Q: What does DFT-PBEsol give for C solute at the Σ11 (332)/[1-10] symmetrical tilt grain boundary of bcc W (0.94 nm² per solute atom) (remark: only its sign in r2SCAN was checked against measurements)?
A: The free-surface minus interface segregation energy per solute atom (Rice-Wang, negative = embrittling), with the solute at its as-cleaved surface site is 0.79 eV.

Task: estimate the DFT (r2SCAN) result for Be at the bcc Mo Σ9 (114)[1-10] symmetric tilt GB (0.84 nm² per solute atom) (remark: only its sign was checked against measurements).
Answer: free-surface minus interface segregation energy per solute atom (Rice-Wang, negative = embrittling), with the most stable site on either fracture surface -0.30 eV and change in work of separation per unit area (solute at its most stable site on either fracture surface) -0.06 J m⁻²

Task: estimate the RPBE result for Sb on the Si site at the Pnma NiSi(010)/Ta-terminated WC-type TaN(0001) coincidence interface (area per solute 1.42 nm², supercell with 5:19 surface cells, rotation angle 7.4°, in-plane strains in TaN of 3.5% and -3%) (remark: the same calculation in r2SCAN missed its lab check; an idealized interface, with no sites tried inside the TaN; the conductor would break within itself first).
Answer: Rice-Wang embrittlement energy per solute atom, signed negative for embrittlers and positive for cohesion enhancers, solute ending up on the NiSi fracture surface -1.58 eV

Task: estimate the DFT-PBEsol result for Ag segregated to the coincidence interface between Cu(111) and Mo(110) (interfacial solute density of one atom per 1.11 nm², 10:8 surface cells in coincidence at 5.3°, molybdenum layer strained by 0.3% and -1.7%) (remark: the same calculation in r2SCAN missed its lab check; an idealized interface, with no sites tried inside the Mo; the conductor would break within itself first).
Answer: Δ(2γ_int) per solute atom in the Rice-Wang model, solute on the Cu fracture surface (negative = embrittling) -0.46 eV

Task: estimate the DFT (r2SCAN) result for Hf at the Σ3 (112)[1-10] symmetric tilt grain boundary in fcc Rh (one solute atom per 0.71 nm²) (remark: only its sign was checked against measurements).
Answer: free-surface minus interface segregation energy per solute atom (Rice-Wang, negative = embrittling), with the solute at its as-cleaved surface site 0.00 eV and change in work of separation per unit area (solute left in its as-cleaved position) 0.00 J m⁻²

Task: estimate the RPBE result for Al substituting for Ni at the coincidence interface of Si-terminated NiSi2(111) with Ti-terminated TiN(111) (area per solute 0.88 nm², supercell with 7:12 surface cells, rotation angle 10.9°, in-plane strains in TiN of -2.8% and -2.8%) (remark: the same calculation in r2SCAN missed its lab check; an idealized interface, with no sites tried inside the TiN; the conductor would break within itself first).
Answer: Rice-Wang embrittlement energy per solute atom, signed negative for embrittlers and positive for cohesion enhancers, solute ending up on the TiN fracture surface 0.66 eV

Task: estimate the DFT (r2SCAN) result for Y at the Cu(111)/TiN(111) coincidence interface with N-terminated TiN (area per solute 0.66 nm², supercell with 4:3 surface cells, rotation angle 30°, in-plane strains in TiN of -2.4% and -2.4%) (remark: this method missed its lab check; an idealized interface, with no sites tried inside the TiN; may depend strongly on the coverage; the two sides sheared, so it depends on the coverage).
Answer: Δ(2γ_int) per solute atom in the Rice-Wang model, solute on the Cu fracture surface (negative = embrittling) 0.63 eV and work of separation with solute minus that without, per area (solute on the Cu side of the fracture) 0.15 J m⁻²

Q: What does DFT (r2SCAN) give for F interstitial at the coincidence-site interface between θ-CuAl2(001) (Al-terminated) and WC-type TaN(0001) (Ta-terminated) (area per solute 1.08 nm², supercell with 3:15 surface cells, rotation angle 15°, in-plane strains in TaN of 0.1% and -3.7%) (remark: this method missed its lab check; an idealized interface, with no sites tried inside the TaN; the host has moments that may be an artifact; the conductor would break within itself first; the fracture surfaces are metastable)?
A: The Rice-Wang embrittlement energy per solute atom, signed negative for embrittlers and positive for cohesion enhancers, solute ending up on the CuAl2 fracture surface is -0.97 eV and the change in ideal work of separation per unit area on solute segregation, solute remaining on the CuAl2 surface is -0.14 J m⁻².

Task: estimate the DFT-PBEsol result for interstitial H at the coincidence interface of C54 TiSi2(001) with N-terminated wurtzite AlN(000-1) (one solute atom per 0.79 nm², matched at 4:9 surface cells, rotated by 0.1°, AlN strained by 2.5% and 1.9%, with a the shortest axis and c the longest) (remark: the same calculation in r2SCAN missed its lab check; an idealized interface, with no sites tried inside the AlN; on the faces it's nearly two separate defects; the conductor would break within itself first; the fracture surfaces are metastable).
Answer: Rice-Wang embrittlement energy per solute atom, signed negative for embrittlers and positive for cohesion enhancers, solute ending up on the TiSi2 fracture surface -0.79 eV

Q: What does RPBE give for Pd on the Cu sublattice at the Σ5 (310)[001] symmetric tilt GB of θ-phase CuAl2 (0.91 nm² per solute atom) (remark: not checked against measurements)?
A: The free-surface minus interface segregation energy per solute atom (Rice-Wang, negative = embrittling), with the most stable site on either fracture surface is 0.10 eV.

Q: What does DFT-PBEsol give for Ni dopant at the fcc-Cu Σ17[001](410) STGB (0.79 nm² per solute atom) (remark: only its sign in r2SCAN was checked against measurements)?
A: The free-surface minus interface segregation energy per solute atom (Rice-Wang, negative = embrittling), with the most stable site on either fracture surface is 0.00 eV.

Q: What does DFT (r2SCAN) give for Ta in place of Si at the MoSi2(110) (tetragonal) / TiN(111) (Ti-terminated) coincidence interface (area per solute 0.71 nm², supercell with 4:9 surface cells, rotation angle 0.1°, in-plane strains in TiN of 0.9% and 0.6%) (remark: this method missed its lab check; an idealized interface, with no sites tried inside the TiN; the conductor would break within itself first)?
A: The Rice-Wang embrittlement energy per solute atom, signed negative for embrittlers and positive for cohesion enhancers, solute ending up on the MoSi2 fracture surface is -0.98 eV and the change in ideal work of separation per unit area on solute segregation, solute remaining on the MoSi2 surface is -0.22 J m⁻².

Q: What does RPBE give for interfacial Ge in the Rh(111)/Si3N4(0001) coincidence interface (beta polymorph of Si3N4) (area per solute 1.56 nm², supercell with 25:3 surface cells, rotation angle 30°, in-plane strains in Si3N4 of 2% and 2%) (remark: the same calculation in r2SCAN missed its lab check; an idealized interface, with no sites tried inside the Si3N4; the fracture surfaces are metastable; includes a transfer of charge that parted faces wouldn't have)?
A: The Rice-Wang embrittlement energy per solute atom, signed negative for embrittlers and positive for cohesion enhancers, solute ending up on the Si3N4 fracture surface is 1.53 eV.

Task: estimate the DFT (r2SCAN) result for Ge at the coincidence interface of Mo(110) with TiN(001) (one solute atom per 0.84 nm², matched at 12:10 surface cells, rotated by 26.2°, TiN strained by -1.9% and -4.1%) (remark: this method missed its lab check; an idealized interface, with no sites tried inside the TiN; the fracture surfaces are metastable).
Answer: Δ(2γ_int) per solute atom in the Rice-Wang model, solute on the Mo fracture surface (negative = embrittling) -1.88 eV and work of separation with solute minus that without, per area (solute on the Mo side of the fracture) -0.36 J m⁻²